Computed values

Zn$_{3}$Pb$_{2}$MgTe$_{6}$ (Pmm2, No. 25) | DFT-LDA | calculated E$_{g}$ (direct): 0.780 eV
RbKOsO2F4 (Cm), at 12 GPa | HSE06 hybrid DFT | calculated E$_{g}$ (direct): 3.176 eV